Calculated properties

crystal  space group  method  computed band gap [eV]
BaLa3Pd  Pm-3m  HSE06  0.0